- CuPt3Y2 (P63/mmc): r²SCAN elastic modulus c11 267 GPa, elastic modulus c12 99.7 GPa, elastic modulus c13 98.5 GPa, elastic modulus c33 274 GPa, elastic modulus c44 42.4 GPa